DFT results

| Crystal | Symmetry | Case | Theory | Remark | Result |
|---|---|---|---|---|---|
| NbP (niobium phosphide) | I4₁md | free-standing (100) nanofilm (thickness 0.67 nm), slab of 4 atomic layers, ordered H adlayer (2.6 atoms/nm²) on the top surface, 300 K, transport along [001] | PBEsol on rescaled r2SCAN geometries | not checked against measurements | ballistic conductance per unit width 2.71 G₀/nm; ballistic conductance normalised to cross-sectional area 0.316 ×10¹⁵ S/m²; area-normalized ballistic conductance relative to bulk 11.8; σ/σ_bulk (same constant τ) 11.1; fraction of the adsorbate-free film's ballistic conductance along the same lattice direction 1.15 |
| amorphous In-Ga oxide (In:Ga = 2:1) | - | In atom (with a share of the trapped electrons; neighbours O at 2.12, 2.21 and 2.28 Å; nearest metal In at 3.28 Å; 3.05 Å from the defect) at an O vacancy holding one H (charge -1; as H on metal; the missing O was bonded to 2 In and 1 Ga; nearest metals Ga at 1.9 Å, In at 2.2 Å, In at 2.3 Å, In at 3.0 Å and In at 3.6 Å) | r2SCAN ΔSCF | not checked against measurements; a learned potential made the glass; it may ionize in a larger cell; metals trap two of the electrons, and in HSE06 such forms are almost never as stable as charge +1; includes a lasting rearrangement of the glass; without the cell's charged background, about 0.2 eV higher per unit of positive charge | In 3d XPS binding energy shift vs. the mean over In atoms in the defect-free film -0.61 eV |
| hydroxylated (1̄11) face of monoclinic-phase HfO₂ bearing 2.3 terminal and 2.3 bridging OH groups per square nanometer | - | C atom (bonded to 3 H and C; one of 3 alike) of intact adsorbed tBuNH2, surface coverage 0.76 nm⁻² | r2SCAN ΔSCF on r2SCAN+rVV10 geometries | its lab check passed, but had no case like this | C 1s BE (vs. E_vac of the adsorbate-free surface, one-point calibration to experiment) 290.16 eV |
| Ta₄N₃ | I4/mmm | Hᵢ migration | RPBE on rescaled r2SCAN geometries | not checked against measurements | Em in the (001) plane (w/o ZPE) 2.78 eV; migration energy Em within the (001) plane including r2SCAN ZPE 2.87 eV |